DFT results

Crystal, Space group, System, Functional, Result
Mg₂Cd₃S₃Se₂(112̄0) surface, "R3m, no. 160", 8.3-Å-thick slab, HSE06, mean nearest-neighbour distance 2.479 Å; slab thickness between the outermost nuclei 7.060 Å; shortest interatomic distance 2.361 Å
B2 PdCu, "Pm3̄m, no. 221", "point defect Si_Cu, with 12.5% silicon", PBEsol, density of states within about 0.4 eV of the Fermi energy 0.323 states/eV per atom